First-principles data

DFT-PBEsol predicts that a neutral Ta vacancy (site 2 of 2) in YScTa2O8 in P2 (24-atom cell) has a net spin magnetization integrated over the cell of 5 μB and a largest local spin magnetic moment μ_spin of 1.135 μB.

BEEF-vdW gives Nb substituting for Ca in Ca2Al2O5 in Ima2 (1 in 8) a net spin magnetization integrated over the cell of 3 μB and a largest local spin magnetic moment μ_spin of 2.024 μB.

LDA+U predicts that Cd_V in alpha-V2Zn3O8 (sublattice concentration 1/4) (remark: doubtful: the moment doesn't fit the electron count, so bands are partly filled on this k-mesh) has a net spin magnetization integrated over the cell of 2.5 μB and a largest local spin magnetic moment μ_spin of 0.705 μB.

DFT-r2SCAN gives In substituting for Ni (site 2 of 2) in α-NiMoO4 in C2/m (1 in 4) a net spin magnetization integrated over the cell of 5 μB and a largest local spin magnetic moment μ_spin of 1.671 μB.